Computed values

At the r²SCAN+rVV10 level, triclinic S5Sc2Ta (P-1, No. 2) shows a max. atomic moment of 0.31 Bohr magnetons, a saturation magnetisation μ_0M_s of 0.00 T and an energy by which FM order is favored over the best competing order of -38 meV per magnetic atom.